r2SCAN meta-GGA gives a (11-20) film of LaYCu2Si2 (about 8 Å thick (on the ordered crystal's own axes)) a work function of 3.50 eV.

DFT-LDA gives the SnNi2Sb(100) surface (No. 57) (slab thickness = 7.9 Å) a work function of 4.81 eV.

r2SCAN meta-GGA predicts that the (10-10) surface of Mg3Ru2PtSn3 (P-62m) (6.5 Å film) has a work function of 4.36 eV.

HSE06 hybrid DFT predicts that the Fe4Mn3(110) surface (No. 12) (slab thickness = 3.8 Å) (remark: doubtful) has a work function of 4.41 eV.

N12 predicts that the (110) surface of CoPtCu (I4mm) (11.3 Å film) has a work function of 4.66 eV.

HSEsol predicts that the CoZrScSi2(001) surface (No. 12) (slab thickness = 8.2 Å) has a work function of 3.47 eV.

DFT (PBEsol) gives the TaGeSb(100) surface (No. 129) (slab thickness = 11.1 Å) a work function of 4.42 eV.

r²SCAN+D3(BJ)-ATM+SOC gives the (100) surface of Sc5GeTe4 (I4/m) (13.7 Å film) a work function of 3.19 eV.

HISS gives the Sn2In3Mg(010) surface (No. 65) (slab thickness = 14.3 Å) a work function of 4.26 eV.

HSE06 hybrid DFT predicts that the (010) surface of Se (Cmcm) (7.8 Å film) (remark: doubtful) has a work function of 5.17 eV. Experimentally, Se (grey, P3121) has a work function of 5.9 eV.

HSE12s predicts that the (11-20) surface of Ti2AgAl3 (P3m1) (4.4 Å film) has a work function of 3.94 eV.

AM05 gives the (110) surface of HfNi2Ga (Fm-3m) (6.4 Å film) a work function of 3.70 eV.

r2SCAN meta-GGA predicts that the L21 InAg2Dy(110) surface (slab thickness = 4.9 Å) has a work function of 3.32 eV.

r²SCAN+D3(BJ)-ATM gives the neutral iodine vacancy (site 1 of 2) in a sheet of TaOI2 (32-atom supercell) (remark: doubtful) a work function of 3.79 eV.

vdW-DF3-opt1 gives a (110) film of GaN (about 8 Å thick) a work function of 4.92 eV.

MS1 predicts that the (10-10) surface of Mg3Ir2RhGa3 (P-62m) (12.6 Å film) has a work function of 4.23 eV.